DFT results

Q: What does HSEsol give for Ba3SeO6 [C2/m]?
A: The formation energy is -2.18 eV per atom.

Q: What does r2SCANh give for Mg2SnGeN4 [Pmn21]?
A: The formation energy is -0.60 eV per atom.

Q: What does r2SCAN+rVV10 give for BaIn2P2 [P63/mmc]?
A: The formation energy is -0.76 eV per atom.

Q: What does DFT (r2SCAN) give for ZnAs2 [P21/c]?
A: The formation energy is -0.17 eV per atom.
Experiment gives ZnAs2 (P21/c) a formation enthalpy of -10 kcal/mol, or -0.145 eV/atom (298 K).

Q: What does DFT (r2SCAN) give for ScInTe3 [Cmc21]?
A: The formation energy is -0.93 eV per atom.

Task: estimate the vdW-DF-cx result for Hg8In [I4/mmm].
Answer: formation energy -0.01 eV per atom

Task: estimate the r2SCAN+rVV10 result for InOBr [Pmmn].
Answer: formation energy -1.51 eV per atom

Task: estimate the r2SCAN+U result for Ag2MnV2O7 [P-421m].
Answer: formation energy -1.75 eV per atom

Task: estimate the r2SCAN+rVV10 result for MgInAlS4 [I-4].
Answer: formation energy -1.20 eV per atom

Task: estimate the hybrid DFT (HSE06) result for LiBeP [P4/nmm].
Answer: formation energy -0.66 eV per atom

Task: estimate the DFT (r2SCAN) result for KAgZrTe3 [Cmcm].
Answer: formation energy -0.92 eV per atom

Q: What does DFT (r2SCAN) give for NaZnGe [Imm2]?
A: The formation energy is -0.15 eV per atom.